Computed values

bixbyite indium oxide, C(O)–Al(In), charge state +2, at the In site coordinated by 6 O at 2.13–2.23 Å by r2SCAN meta-GGA (remark: such values missed their lab check, which had only other elements) → In 3d binding energy shift relative to defect-free bulk in the initial-state approximation (single atom 3.0 Å from the defect centre) 0.96 eV, In 3d binding energy shift relative to defect-free bulk in the initial-state approximation (single atom 3.1 Å from the defect centre) 0.91 eV, In 3d binding energy shift from the defect-free crystal in the initial-state approximation, for one atom 3.3 Å from the defect centre (lower value of 2 site types at this distance) 0.90 eV, In 3d BE(defective) − BE(pristine), initial state only, single atom, higher-valued of 2 kinds of site at 3.3 Å from the defect centre 1.09 eV, In 3d binding energy shift relative to defect-free bulk in the initial-state approximation (single atom 3.5 Å from the defect centre) 1.15 eV, mean initial-state In 3d binding energy shift of 2 atoms at 3.8 Å from the defect centre, relative to the pristine crystal 0.82 eV